Calculated properties

Calculations on AsOsP [P2/m] (1 + 1 superlattice) with GGA-PBEsol yield a density of 10.41 g/cm³, a mean distance to the nearest neighbour of 2.386 Å, a lattice constant a of 5.268 Å, a lattice constant b of 2.964 Å, a lattice constant c of 6.051 Å and a β of the conventional cell of 91.99 °.

With GLLB-SC, we obtain for Cl4Zr [P2/c] (remark: doubtful) a hole mass (harmonic mean over directions) of 1.938 m_e.

With DFT-LDA, we obtain for an ultrathin sheet of Al2GeI2Pb (two layers, turned 180°, I over Al) (remark: doubtful) a work function of 4.1 eV.

With r2SCAN+rVV10, we obtain for an ultrathin sheet of PtSe2 (two layers, turned 180°, Se over a deeper Se) (remark: doubtful) an ionization potential of 5.2 eV.

With DFT-LDA, we obtain for Ge2MoSi2W [Amm2] (1 + 1 superlattice) a volume of 14 Å³ per atom.

Calculations on Ge2S4Se3Sn2Te [P3m1] (2 + 2 superlattice) with PBE+D3(BJ) yield a calculated band gap of 0.0 eV.

Calculations on SnGeSi4 [I-4m2] (1 + 1 superlattice) with GGA-PBE yield a volume of 23 Å³ per atom.

With PET-OMat-S (machine-learned potential), we obtain for GeIrNi2PtSi3 [Pm] (2 + 2 superlattice) a volume of 14 Å³ per atom.

Calculations on CHfN2NbZr [P4/mmm] (1 + 1 superlattice) with GGA-PBE yield a density of 9.443 g/cm³, a mean distance to the nearest neighbour of 2.240 Å, a lattice constant a of 3.221 Å, a lattice constant c of 13.65 Å, a mean distance from Nb to its 6 nearest neighbours of 2.269 Å and a mean distance from Zr to its 6 nearest neighbours of 2.282 Å.

With GW (G0W0@PBE), we obtain for zinc-blende GaP [F-43m] a calculated band gap of 2.1 eV. Experiment gives it a band gap of 2.26 eV (cubic, 300 K).

Calculations on I6MgSn2 [P-31m] with PBEsol+D3(BJ) (remark: doubtful: it includes the strain energy of another functional's geometry) yield a formation energy of -1.1 eV per atom.

Calculations on LiNaNb2O6 [R3] with PBE0@PBE yield a calculated band gap of 5.8 eV.